{"formula": "wurtzite GaN", "sg": "P63mc", "case": "interstitial K, in the lowest form on its migration path", "xc": "DFT-PBEsol", "remark": "not checked against measurements", "lowest eigenvalue of the elastic dipole tensor in charge state +1, with the Fermi level at the VBM (positive for lattice expansion) [eV]": 22.6, "intermediate principal double-force moment of the defect (elastic dipole, positive = expansive), charge +1, Fermi level at the top of the valence band [eV]": 24.3, "most positive principal value of the elastic dipole tensor for charge state +1, Fermi level pinned at the VBM (positive for an expansive defect) [eV]": 32.9}
{"formula": "4H-SiC", "sg": "P63mc", "case": "interstitial Co, in its lowest form at each charge", "xc": "DFT-HSE06", "remark": "not checked against measurements", "lowest eigenvalue of the elastic dipole tensor in charge state +1, with the Fermi level at the VBM (positive for lattice expansion) [eV]": 5.3, "intermediate principal double-force moment of the defect (elastic dipole, positive = expansive), charge +1, Fermi level at the top of the valence band [eV]": 14.5, "most positive principal value of the elastic dipole tensor for charge state +1, Fermi level pinned at the VBM (positive for an expansive defect) [eV]": 14.5}
{"formula": "zircon-type HfSiO4", "case": "Ga at an interstitial site (Ga_i), in the lowest-energy configuration along its migration path", "xc": "DFT-HSE06", "remark": "not checked against measurements", "lowest eigenvalue of the elastic dipole tensor in charge state +3, with the Fermi level at the VBM (positive for lattice expansion) [eV]": 11.9, "intermediate principal double-force moment of the defect (elastic dipole, positive = expansive), charge +3, Fermi level at the top of the valence band [eV]": 13.4, "most positive principal value of the elastic dipole tensor for charge state +3, Fermi level pinned at the VBM (positive for an expansive defect) [eV]": 22.7}
{"formula": "wurtzite ZnO", "sg": "P63mc", "case": "F on O's site next to a vacancy of O, in the lowest form on its migration path", "xc": "DFT-HSE06", "remark": "a rival form or path lies close; not checked against measurements", "lowest eigenvalue of the elastic dipole tensor in charge state +1, with the Fermi level at the VBM (positive for lattice expansion) [eV]": -3.0, "intermediate principal double-force moment of the defect (elastic dipole, positive = expansive), charge +1, Fermi level at the top of the valence band [eV]": -2.0, "most positive principal value of the elastic dipole tensor for charge state +1, Fermi level pinned at the VBM (positive for an expansive defect) [eV]": -0.1}
{"formula": "periclase (MgO)", "case": "Zr dopant on a Mg site (Zr_Mg), ground-state structure at each charge state q", "xc": "DD-r2SCAN", "remark": "the supercell may bias an open shell's anisotropy; not checked against measurements", "algebraically smallest eigenvalue of P_ij, the elastic dipole tensor, in the 0 charge state (positive if the crystal expands) [eV]": 11.1, "intermediate eigenvalue of the elastic dipole tensor in charge state 0 (positive for lattice expansion) [eV]": 11.1, "highest principal component of the elastic dipole tensor, P_max (charge state 0, positive for expansion of the host) [eV]": 14.1}
{"formula": "MnP-type NiSi", "sg": "Pnma", "case": "W on Ni's site", "xc": "DFT-PBEsol", "remark": "not checked against measurements", "P_min, lowest principal value of the elastic dipole tensor P_ij (P > 0 for expansion) [eV]": 7.1, "P_2, elastic dipole tensor eigenvalue with P_1 ≤ P_2 ≤ P_3 (positive for expansion) [eV]": 9.9, "maximum eigenvalue of the elastic dipole tensor P_ij (positive = expansive) [eV]": 12.5}
{"formula": "HfZrO4", "sg": "Pc", "case": "Cr on Hf's site, an ordered alloy, in its lowest form at each charge", "xc": "DFT-r2SCAN", "remark": "the supercell may bias an open shell's anisotropy; not checked against measurements", "algebraically smallest eigenvalue of P_ij, the elastic dipole tensor, in the 0 charge state (positive if the crystal expands) [eV]": -7.6, "intermediate eigenvalue of the elastic dipole tensor in charge state 0 (positive for lattice expansion) [eV]": -6.1, "highest principal component of the elastic dipole tensor, P_max (charge state 0, positive for expansion of the host) [eV]": 2.6}
{"formula": "baddeleyite-type HfO2", "case": "F-H pair (F_i–H_i), ground-state structure at each charge state q", "xc": "DFT-HSE06", "remark": "the supercell may bias an open shell's anisotropy; not checked against measurements", "lowest eigenvalue of the elastic dipole tensor in charge state +1, with the Fermi level at the VBM (positive for lattice expansion) [eV]": -0.7, "intermediate principal double-force moment of the defect (elastic dipole, positive = expansive), charge +1, Fermi level at the top of the valence band [eV]": 3.2, "most positive principal value of the elastic dipole tensor for charge state +1, Fermi level pinned at the VBM (positive for an expansive defect) [eV]": 9.5}
{"formula": "alpha-Ge", "case": "H at an interstitial site (H_i), in the lowest-energy configuration along its migration path", "xc": "DFT-HSE06", "remark": "the same calculation in r2SCAN missed its lab check", "lowest eigenvalue of the elastic dipole tensor in charge state -1, with the Fermi level at the VBM (positive for lattice expansion) [eV]": 1.9, "intermediate principal double-force moment of the defect (elastic dipole, positive = expansive), charge -1, Fermi level at the top of the valence band [eV]": 1.9, "most positive principal value of the elastic dipole tensor for charge state -1, Fermi level pinned at the VBM (positive for an expansive defect) [eV]": 2.2}
{"formula": "α-quartz SiO2", "sg": "P3221", "case": "vacancy-H pair (V_O–H_i), ground-state structure at each charge state q", "xc": "DFT-HSE06", "remark": "not checked against measurements", "lowest eigenvalue of the elastic dipole tensor in charge state +1, with the Fermi level at the VBM (positive for lattice expansion) [eV]": -5.4, "intermediate principal double-force moment of the defect (elastic dipole, positive = expansive), charge +1, Fermi level at the top of the valence band [eV]": -2.1, "most positive principal value of the elastic dipole tensor for charge state +1, Fermi level pinned at the VBM (positive for an expansive defect) [eV]": 1.8}
{"formula": "monoclinic ZrO2", "case": "Mg-vacancy pair (Mg_Zr–V_O), ground-state structure at each charge state q", "xc": "DD-r2SCAN", "remark": "the supercell may bias an open shell's anisotropy; a doubtful electronic state; not checked against measurements", "lowest eigenvalue of the elastic dipole tensor in charge state -1, with the Fermi level at the VBM (positive for lattice expansion) [eV]": -5.9, "intermediate principal double-force moment of the defect (elastic dipole, positive = expansive), charge -1, Fermi level at the top of the valence band [eV]": -3.3, "most positive principal value of the elastic dipole tensor for charge state -1, Fermi level pinned at the VBM (positive for an expansive defect) [eV]": 3.5}
{"formula": "cubic diamond (C)", "case": "Sc substitutional (Sc_C), ground-state structure at each charge state q", "xc": "DFT-r2SCAN", "algebraically smallest eigenvalue of P_ij, the elastic dipole tensor, in the 0 charge state (positive if the crystal expands) [eV]": 23.5, "intermediate eigenvalue of the elastic dipole tensor in charge state 0 (positive for lattice expansion) [eV]": 35.7, "highest principal component of the elastic dipole tensor, P_max (charge state 0, positive for expansion of the host) [eV]": 51.9}